Calculated properties

With r2SCAN, we obtain for Y5Ge2Bi (I4/mcm, tetragonal) a d ln M/d ln V of 0.16 and a hydrostatic bulk modulus of 63.6 GPa.
With r2SCAN, we obtain for Ba2NiPt4Sn3 (P-4m2) a d ln M/d ln V of 1.45 and a hydrostatic bulk modulus of 89.8 GPa.
Calculations on Er2Mn12P7 (P-6, hexagonal) with r2SCAN (remark: 4f moments left out) yield a d ln M/d ln V of 1.36 and a hydrostatic bulk modulus of 88.8 GPa.
Calculations on V7S8 (P-1, triclinic) with r2SCAN yield a d ln M/d ln V of 0.61 and a hydrostatic bulk modulus of 92.4 GPa.
With r2SCAN, we obtain for CoRh4ZnGa2 (P4/mmm) a d ln M/d ln V of 0.35 and a hydrostatic bulk modulus of 213 GPa.
With r2SCAN, we obtain for MnTi3Te6 (R-3, rhombohedral) a d ln M/d ln V of 0.88 and a hydrostatic bulk modulus of 38.7 GPa.
Calculations on V4C2SbS (P-6m2, hexagonal) with r2SCAN yield a d ln M/d ln V of 7.46 and a hydrostatic bulk modulus of 150 GPa.
With r2SCAN, we obtain for V6AlSn (Pm-3, cubic) a d ln M/d ln V of 2.74 and a hydrostatic bulk modulus of 121 GPa.
Calculations on Mg2Ni7 (C2/m, monoclinic) with r2SCAN yield a d ln M/d ln V of 1.12 and a hydrostatic bulk modulus of 148 GPa.
With r2SCAN, we obtain for CaMg6Zr (P4/mmm) a d ln M/d ln V of 0.37 and a hydrostatic bulk modulus of 40.9 GPa.
Calculations on Hf2FeCoIr2Al2 (P-4m2, tetragonal) with r2SCAN yield a d ln M/d ln V of 1.15 and a hydrostatic bulk modulus of 207 GPa.
Calculations on Nb6FeSn (Pm-3, cubic) with r2SCAN yield a d ln M/d ln V of 1.17 and a hydrostatic bulk modulus of 170 GPa.